Computed values

Within rev-vdW-DF2 on r²SCAN+rVV10 geometries, one CH4 molecule in hydrogenated amorphous SiCN with 39 atomic percent hydrogen (simulated as Si36N22C28H54) (diffusion bottleneck in a single cell, its center 2.11 Å from the closest atom of the guest-free glass, closest contact d(H···H) = 1.95 Å) (remark: not checked against measurements; the glass is a bond-switching model) is found to have a barrier to permeation (highest point of the easiest path through the glass, relative to the free gas) of 0.25 eV and a barrier to diffusion (highest point of the easiest path through the glass, relative to the lowest site) of 0.58 eV. Within PBE0-D3(BJ) on r²SCAN+rVV10 geometries, one He atom in organosilicate glass (SiCOH) with CH2 as a quarter of its bridges (modelled as Si32C16O48H32) (at one cell's bottleneck, centred 1.88 Å from the nearest atom of the undisturbed glass, closest contact He to H 2.03 Å) (remark: not checked against measurements; the glass is a bond-switching model) is found to have a barrier to permeation (highest point of the easiest path through the glass, relative to the free gas) of 0.05 eV and a barrier to diffusion (highest point of the easiest path through the glass, relative to the lowest site) of 0.08 eV. Within r²SCAN on r²SCAN+rVV10 geometries, one NH3 molecule in compacted amorphous SiO2 (closest guest–host pair H···O at 1.93 Å, in one cell's bottleneck, bounded by a ring of 11 Si plus 11 O and centred 2.13 Å from the nearest atom of the glass without the guest) (remark: not checked against measurements; the glass is a bond-switching model; a lower path may be missing) is found to have a barrier to permeation (highest point of the easiest path through the glass, relative to the free gas) of 0.95 eV and a barrier to diffusion (highest point of the easiest path through the glass, relative to the lowest site) of 1.29 eV. Within rev-vdW-DF2 on r²SCAN+rVV10 geometries, one H2 molecule in hydrogenated amorphous silicon carbide (a-SiC:H, 42 at.% H, Si40C44H60 cell) (diffusion bottleneck in a single cell, Si9C9 ring, centred 1.65 Å from the closest atom of the pristine glass, closest contact H···H at 1.85 Å) (remark: not checked against measurements; the glass is a bond-switching model) is found to have a barrier to permeation (highest point of the easiest path through the glass, relative to the free gas) of 0.82 eV and a barrier to diffusion (highest point of the easiest path through the glass, relative to the lowest site) of 1.00 eV. Within PBE0-D3(BJ) on r²SCAN+rVV10 geometries, one CH4 molecule in amorphous phosphosilicate with a 1:8 phosphorus-to-silicon atom ratio (represented by Si32P4O74) (bottleneck of one cell, d(center–nearest atom) = 2.82 Å in the unperturbed host, guest–host d_min = 2.44 Å for H···O) (remark: not checked against measurements; the glass is a bond-switching model; bonds of the glass change; the gas only turns or shifts at the saddle; counted from a lower form of the glass; one of the path's saddles is unconfirmed, so the barrier may be too low) is found to have a barrier to permeation (highest point of the easiest path through the glass, relative to the free gas) of 1.31 eV and a barrier to diffusion (highest point of the easiest path through the glass, relative to the lowest site) of 1.59 eV. Within rev-vdW-DF2 on r²SCAN+rVV10 geometries, one Ar atom in Si28B6P4O75 glass (a borophosphosilicate with Si, B and P in the atomic proportions 14:3:2) (at one cell's bottleneck, in a ring of 5 Si, 1 B, 1 P and 7 O atoms, centred 2.24 Å from the nearest atom of the undisturbed glass, closest contact Ar to B 2.65 Å) (remark: not checked against measurements; the glass is a bond-switching model) is found to have a barrier to permeation (highest point of the easiest path through the glass, relative to the free gas) of 0.95 eV and a barrier to diffusion (highest point of the easiest path through the glass, relative to the lowest site) of 1.12 eV. One Ne atom in amorphous HfSiO4 (at one cell's bottleneck, in a ring of 2 Hf, 4 Si and 6 O atoms, centred 1.85 Å from the nearest atom of the undisturbed glass, closest contact Ne to O 2.29 Å) was studied in PBE0-D3(BJ) on r²SCAN+rVV10 geometries (remark: not checked against measurements; a learned potential made the glass), where its barrier to permeation (highest point of the easiest path through the glass, relative to the free gas) equals 0.97 eV and its barrier to diffusion (highest point of the easiest path through the glass, relative to the lowest site) equals 1.01 eV. One N2 molecule in hydrogenated amorphous carbon (a-C:H) with 36% H (modelled as C96H54) was studied in r²SCAN+rVV10 (remark: not checked against measurements; the glass is a bond-switching model; for the intact gas, which may also react with the glass), where its barrier to permeation (highest point of the easiest path through the glass, relative to the free gas, median over 5 cells) equals 1.83 eV, its barrier to permeation with zero-point energy (highest point of the easiest path through the glass, relative to the free gas, median over 5 cells) equals 1.89 eV, its barrier to diffusion (highest point of the easiest path through the glass, relative to the lowest site, median over 5 cells) equals 1.73 eV and its barrier to diffusion with zero-point energy (highest point of the easiest path through the glass, relative to the lowest site, median over 5 cells) equals 1.76 eV. One triplet O2 molecule in 7 at.% F-doped silica glass (SiOF) modeled as Si36F8O68 (at the bottleneck of one simulation cell, in a ring of 8 Si and 8 O, centered 2.46 Å from the nearest atom of the unperturbed glass, shortest O–O contact 2.63 Å) was studied in r²SCAN+rVV10 (remark: not checked against measurements; the glass is a bond-switching model; the search can miss sites where the gas takes an electron or reacts; the top is approximate, as no saddle converged), where its barrier to permeation (highest point of the easiest path through the glass, relative to the free gas) equals 0.09 eV, its barrier to diffusion (highest point of the easiest path through the glass, relative to the lowest site) equals 0.36 eV and its zero-point correction to the barrier to permeation equals 0.03 eV. Within PBE0-D3(BJ) on r²SCAN+rVV10 geometries, one He atom in amorphous-phase GeS2 (bottleneck of one cell, d(center–nearest atom) = 2.38 Å in the unperturbed host, guest–host d_min = 2.63 Å for He···S) (remark: not checked against measurements; a learned potential made the glass; a lower path may be missing) is found to have a barrier to permeation (highest point of the easiest path through the glass, relative to the free gas) of 0.20 eV and a barrier to diffusion (highest point of the easiest path through the glass, relative to the lowest site) of 0.21 eV. Within PBE0-D3(BJ) on r²SCAN+rVV10 geometries, one Ar atom in amorphous-phase ZrO2 (closest guest–host pair Ar···O at 2.45 Å, in one cell's bottleneck, bounded by a ring of 5 Zr plus 5 O and centred 1.75 Å from the nearest atom of the glass without the guest) (remark: not checked against measurements; a learned potential made the glass; bonds of the glass change; a lower path may be missing) is found to have a barrier to permeation (highest point of the easiest path through the glass, relative to the free gas) of 5.31 eV and a barrier to diffusion (highest point of the easiest path through the glass, relative to the lowest site) of 4.05 eV. One NH3 molecule in organosilicate glass (SiCOH) with CH3/Si = 2/3 (Si27C18O45H54 model) (diffusion bottleneck in a single cell, its center 2.18 Å from the closest atom of the guest-free glass, closest contact d(H···H) = 2.12 Å) was studied in PBE0-D3(BJ) on r²SCAN+rVV10 geometries (remark: not checked against measurements; the glass is a bond-switching model), where its barrier to permeation (highest point of the easiest path through the glass, relative to the free gas) equals -0.17 eV and its barrier to diffusion (highest point of the easiest path through the glass, relative to the lowest site) equals 0.18 eV. One triplet O2 molecule in hydrogenated amorphous silicon nitride (SiN:H) with 20% H (modelled as Si44N62H26) was studied in PBE0-D3(BJ) on r²SCAN+rVV10 geometries (remark: not checked against measurements; the glass is a bond-switching model; the search can miss sites where the gas takes an electron or reacts; for the intact gas, which may also react with the glass; may be too low, as a cell with no path isn't counted; in some cells the gas is partly an ion, which semilocal DFT favours, or some of the gas's spin passes to the glass), where its barrier to permeation (highest point of the easiest path through the glass, relative to the free gas, median over 4 cells) equals 2.07 eV and its barrier to diffusion (highest point of the easiest path through the glass, relative to the lowest site, median over 4 cells) equals 1.90 eV. One H2O molecule in amorphous SiOCN with 11% H (modelled as Si40O40N18C10H14) (at one cell's bottleneck, in a ring of 7 Si, 2 N and 5 O atoms, centred 1.33 Å from the nearest atom of the undisturbed glass, closest contact H to O 1.40 Å) was studied in r²SCAN+rVV10 (remark: not checked against measurements; the glass is a bond-switching model; for the intact gas, which may also react with the glass), where its barrier to permeation (highest point of the easiest path through the glass, relative to the free gas) equals 0.62 eV, its barrier to diffusion (highest point of the easiest path through the glass, relative to the lowest site) equals 1.26 eV and its zero-point correction to the barrier to permeation equals 0.14 eV. Within rev-vdW-DF2 on r²SCAN+rVV10 geometries, one Ar atom in amorphous SiBCN with 8% H (modelled as Si28B24N54C8H10) (remark: not checked against measurements; the glass is a bond-switching model) is found to have a barrier to permeation (highest point of the easiest path through the glass, relative to the free gas, median over 5 cells) of 1.64 eV. One Ar atom in amorphous-phase Si2N2O (at one cell's limiting aperture, a ring window of 6 Si, 5 N and 1 O atoms, centered 1.56 Å from the closest atom of the undeformed glass, nearest contact Ar–O 2.23 Å) was studied in rev-vdW-DF2 on r²SCAN+rVV10 geometries (remark: not checked against measurements; a learned potential made the glass), where its barrier to permeation (highest point of the easiest path through the glass, relative to the free gas) equals 5.99 eV. Within PBE0-D3(BJ) on r²SCAN+rVV10 geometries, one Ne atom in SiO2 glass with six Si atoms per OH group (represented by Si36O75H6) (remark: not checked against measurements; the glass is a bond-switching model; in some cells the top is approximate, as no saddle converged) is found to have a barrier to permeation (highest point of the easiest path through the glass, relative to the free gas, median over 5 cells) of 0.44 eV and a barrier to diffusion (highest point of the easiest path through the glass, relative to the lowest site, median over 5 cells) of 0.53 eV. One Ar atom in BSG dielectric containing four boron atoms per 15 silicon atoms (represented by Si30B8O72) (at one cell's limiting aperture, a ring window of 7 Si, 1 B and 8 O atoms, centered 1.94 Å from the closest atom of the undeformed glass, nearest contact Ar–O 2.65 Å) was studied in r²SCAN+rVV10 (remark: not checked against measurements; the glass is a bond-switching model), where its barrier to permeation (highest point of the easiest path through the glass, relative to the free gas) equals 1.31 eV, its barrier to diffusion (highest point of the easiest path through the glass, relative to the lowest site) equals 1.60 eV and its zero-point correction to the barrier to permeation equals 0.03 eV. Within r²SCAN on r²SCAN+rVV10 geometries, one H2 molecule in amorphous H12Si108 (a-Si:H, 10 at.% H) (remark: not checked against measurements; a learned potential made the glass; for the intact gas, which may also react with the glass; in some cells the gas only turns or shifts at the saddle, or the barrier is only a lower bound for its path) is found to have a barrier to permeation (highest point of the easiest path through the glass, relative to the free gas, median over 5 cells) of 1.51 eV and a barrier to diffusion (highest point of the easiest path through the glass, relative to the lowest site, median over 5 cells) of 1.25 eV. Within r²SCAN+rVV10, one H2O molecule in amorphous Al2SiO5 (at one cell's bottleneck, in a ring of 4 Al, 2 Si and 6 O atoms, centred 1.58 Å from the nearest atom of the undisturbed glass, closest contact H to O 1.35 Å) (remark: not checked against measurements; a learned potential made the glass; for the intact gas, which may also react with the glass; a lower path may be missing) is found to have a barrier to permeation (highest point of the easiest path through the glass, relative to the free gas) of 1.47 eV, a barrier to diffusion (highest point of the easiest path through the glass, relative to the lowest site) of 2.72 eV and a zero-point correction to the barrier to permeation of 0.11 eV. Within r²SCAN on r²SCAN+rVV10 geometries, one NO molecule in amorphous Si4O5N2 (at one cell's bottleneck, in a ring of 8 Si, 3 N and 5 O atoms, centred 1.97 Å from the nearest atom of the undisturbed glass, closest contact O to O 2.41 Å) (remark: not checked against measurements; a learned potential made the glass; the search can miss sites where the gas takes an electron or reacts) is found to have a barrier to permeation (highest point of the easiest path through the glass, relative to the free gas) of 1.01 eV. One CO molecule in organosilicate glass (SiCOH) with CH3/Si = 1/3 (Si30C10O55H30 model) (at the critical doorway of a single cell, a ring made of 11 Si and 11 O, centred 1.73 Å from the nearest atom in the unperturbed glass structure, closest approach (O–H) of 2.29 Å) was studied in PBE0-D3(BJ) on r²SCAN+rVV10 geometries (remark: not checked against measurements; the glass is a bond-switching model), where its barrier to permeation (highest point of the easiest path through the glass, relative to the free gas) equals 0.53 eV and its barrier to diffusion (highest point of the easiest path through the glass, relative to the lowest site) equals 0.82 eV. Within r²SCAN on r²SCAN+rVV10 geometries, one He atom in amorphous-phase Zr2Al2O7 (at one cell's limiting aperture, a ring window of 1 Al, 3 Zr and 4 O atoms, centered 1.63 Å from the closest atom of the undeformed glass, nearest contact He–O 1.90 Å) (remark: not checked against measurements; a learned potential made the glass) is found to have a barrier to permeation (highest point of the easiest path through the glass, relative to the free gas) of 2.01 eV and a barrier to diffusion (highest point of the easiest path through the glass, relative to the lowest site) of 1.45 eV. Within rev-vdW-DF2 on r²SCAN+rVV10 geometries, one H2O molecule in amorphous-phase Ta2O5 (closest guest–host pair H···O at 1.77 Å, in one cell's bottleneck, bounded by a ring of 5 Ta plus 5 O and centred 1.7 Å from the nearest atom of the glass without the guest) (remark: not checked against measurements; a learned potential made the glass; for the intact gas, which may also react with the glass; a lower path may be missing) is found to have a barrier to permeation (highest point of the easiest path through the glass, relative to the free gas) of 1.14 eV and a barrier to diffusion (highest point of the easiest path through the glass, relative to the lowest site) of 2.12 eV.